Computed values

According to N12, Ti6ZnBi [P-6m2] (remark: doubtful: the average over energy may be far from the value at the Fermi level itself, and can even change the other way) has an electronic density of states near the Fermi level (within about 0.4 eV) of 1.314 states/eV per atom.

At the BEEF-vdW level, the (010) monoclinic Sc$_{5}$ZrP$_{6}$ surface [C2/m, #12] (slab thickness = 16.7 Å) shows an electronic density of states near the Fermi level (within about 0.2 eV) of 0.225 states/eV per atom.

At the DFT-r2SCAN level, monoclinic Cu$_{2}$GeTe$_{3}$ (copper germanium telluride) [Cm, #8] shows an electronic density of states near the Fermi level (within about 0.4 eV) of 0.199 states/eV per atom.

At the DFT-r2SCAN level, a sulfur substitutional on fluorine (S$_\text{F}$) in cubic KF (potassium fluoride) [Pm$\bar{3}$m, #221] (substitution level 1/16) shows a computed maximum gap around the Fermi energy of 5.543 eV and a computed E$_{gap}$ (HOMO-LUMO) of 0.000 eV. Experiment gives undoped KF (rocksalt, Fm-3m) a band gap of 10.7 eV.

At the DFT-r2SCAN level, the (100) orthorhombic RhCu$_{5}$ surface [Cmmm, #65] (slab thickness = 7.3 Å) shows a work function Φ of 4.8 eV.

At the DFT-r2SCAN level, Ta substituting for Co in D019 MoCo3 [P63/mmc] (1 in 18) shows an electronic density of states near the Fermi level (within about 0.4 eV) of 0.785 states/eV per atom, a DOS spin polarization near E$_{F}$ of 2.07 % and a highest spin moment of any atom of 1.102 μB.

At the vdW-DF-cx level, a neutral vacancy on the calcium sublattice (V$_\text{Ca}$) in tetragonal CaRhGeSi$_{2}$ [I4mm, #107] (cell size N$_{atoms}$ = 25) shows an electronic density of states near the Fermi level (within about 0.4 eV) of 0.424 states/eV per atom.

At the r2SCAN+D3(BJ) level, a phosphorus substitutional on sulfur (P$_\text{S}$) (site 4 of 4) in trigonal Hf$_{2}$SnS$_{4}$Se$_{2}$ [P3m1, #156] (substitution level 1/16) (remark: doubtful: the moment doesn't fit the electron count, so bands are partly filled on this k-mesh) shows a computed maximum gap around the Fermi energy of 0.349 eV and a computed E$_{gap}$ (HOMO-LUMO) of 0.000 eV.

According to DFT-PBEsol, monoclinic W$_{2}$Co$_{3}$Pt$_{4}$ [C2/m, #12] has a bulk modulus B$_{0}$ of 289 GPa.

According to PET-OMat-S (machine-learned potential), the (100) tetragonal SrZnBiSb surface [I4/mmm, #139] (slab thickness = 11.2 Å) (remark: doubtful: the cell's symmetry or starting geometry may have kept it from a lower structure) has a surface energy per unit area of 0.5 J/m².

At the r2SCAN+D3(BJ) level, the (010) orthorhombic PtSbSe surface [Pmn2$_{1}$, #31] (slab thickness = 10.3 Å) shows a surface energy per unit area of 1.5 J/m².

According to DFT-PBEsol, the (100) tetragonal MnCo$_{4}$Ni$_{4}$ surface [I4/mmm, #139] (slab thickness = 11.1 Å) has a mean NN distance of 2.391 Å, a film thickness (nucleus to nucleus) of 9.720 Å and a minimum distance between any two atoms of 2.308 Å.

According to PET-OMat-S (machine-learned potential), tetragonal Nb$_{8}$Ni [I4/mmm, #139] has a bulk modulus B$_{0}$ of 179 GPa.

According to MACE-MPA-0 (machine-learned potential), triclinic Zn$_{10}$S$_{2}$TeSe$_{7}$ [P1, #1] (two widely spaced dopants) (remark: doubtful: the cell, or its vacuum, may be too small for this result) has a pair binding energy (negative = bound) of -0.052 eV.

According to r2SCANh, Cl substituting for S (site 3 of 3) in ZrPtS3Se [P3m1] (1 in 12) has a computed E$_{gap}$ (HOMO-LUMO) of 0.000 eV.

At the PBEsol+D3(BJ) level, the (11-20) surface of Al4P2AsSb [P3m1] (10.0 Å film) shows an IP of 5.0 eV.

At the DFT-HSE06 level, a neutral vacancy on the gold sublattice (V$_\text{Au}$) (next to 6 Ag and 6 Au) in monoclinic Au$_{5}$Ag$_{6}$Ga [C2/m, #12] (36-atom supercell, elemental reference states) (remark: doubtful: it includes the strain energy of another functional's geometry) shows an energy of formation of 0.9 eV.

At the DFT-PBEsol level, hexagonal Zr$_{4}$GaC$_{2}$P [P$\bar{6}$m2, #187] shows a heat of formation of -1.0 eV per atom.

According to SevenNet-0 (machine-learned potential), a neutral vacancy on the cesium sublattice (V$_\text{Cs}$) in tetragonal CsNa$_{2}$SbSe$_{4}$ [I$\bar{4}$2m, #121] (32-atom supercell, elemental reference states) has an energy of formation of 3.1 eV.

At the DFT-HSE06 level, the (11-20) surface of PdNi5 [P-6m2] (6.3 Å film) shows a net spin moment of 0.8 Bohr magnetons per atom.

At the DFT-r2SCAN level, a zinc substitutional on palladium (Zn$_\text{Pd}$) (site 4 of 5) in tetragonal Sc$_{3}$Pd$_{12}$In [P4/mmm, #123] (4.17% Zn substitution) shows an electronic density of states near the Fermi level (within about 0.4 eV) of 0.483 states/eV per atom.

At the DFT-PBEsol level, Lu2BiO2 [I4/mmm] shows a heat of formation of -2.7 eV per atom.

According to HLE16, rhombohedral MgPb$_{3}$S$_{2}$Se$_{2}$ [R3m, #160] has a conduction-band effective mass of 0.37 m₀.

According to r2SCAN+SOC, a hafnium substitutional on calcium (Hf$_\text{Ca}$) in monoclinic Ca$_{2}$YAu$_{2}$AgIn$_{3}$ [Cm, #8] (substitution level 1/6) has an electronic density of states near the Fermi level (within about 0.4 eV) of 0.421 states/eV per atom.